{"compound": "zinc-blende SiGe", "space_group": "F-43m", "system": "P on Ge's site next to Sb on Si's site, an ordered alloy, in its lowest form at each charge", "method": "hybrid DFT (HSE06)", "remark": "not checked against measurements", "minimum principal component of the elastic dipole tensor for q = 0 (positive = expansive) [eV]": 1.1, "intermediate eigenvalue of the elastic dipole tensor in charge state 0 (positive for lattice expansion) [eV]": 1.1, "elastic dipole tensor, max. principal value (q = 0, > 0 for expansion) [eV]": 11.3}
{"compound": "gaseous SiHMe(OEt)", "system": "name: ethoxohydrido(methyl)silicon", "method": "ωB97X-D3(BJ)", "integrated Hirshfeld spin density on the methyl group": 0.09, "spin population on the ethoxido ligand from Hirshfeld analysis": 0.10}